{"compound": "TiPdSn", "space_group": "No. 194", "method": "GGA-PBEsol", "volume [Å³/atom]": 17.1}
{"compound": "RbCu3SSe", "space_group": "No. 156", "method": "DD-PBE0", "calculated band gap [eV]": 3.12}